Simulation summary

[r²SCAN+U] Zn2V4O9 in C2/m (remark: the magnetic order is undecided): magnetization M = 0.00 Bohr magnetons per atom